Within DFT-HSE06, N on O's site next to Sr on Hf's site in HfZrO4 [Pc] (polar orthorhombic phase, Hf and Zr in alternate (001) planes, charge +2, spin 1/2, on the O site with 2 Hf and 1 Zr at a mean 2.11 Å, about C1 symmetry, nucleus: O with 1 N at 1.35 Å, 2 Hf at 2.35 Å and 2 Zr at 2.48 to 2.51 Å, 1.35 Å from the atom with the most spin) is found to have a ¹⁷O A_iso of -18.6 MHz, a ¹⁷O anisotropic hfi parameter (A∥ − a)/2 of -30.6 MHz, an oxygen-17 quadrupole coupling constant (QCC) of -11.7 MHz, an EFG asymmetry (Vxx − Vyy)/Vzz of 0.28, a Voronoi spin population of the atom of 0.162 electrons and a s-orbital spin population in the atom's PAW sphere of 0.003 electrons.

Interstitial Mo in α-Al2O3 [R-3c] (charge +1, spin 1/2, about Ci symmetry, nucleus: O with 4 Al at 1.87 to 2.17 Å and 1 Mo at 2.12 Å, 2.12 Å from the atom with the most spin, mean of 2 alike) was studied in r2SCAN on HSE06 geometries (remark: in a test radical the isotropic part was over 25% off the all-electron value), where its ¹⁷O A_iso equals -4.68 MHz and its ¹⁷O anisotropic hfi parameter (A∥ − a)/2 equals -5.54 MHz.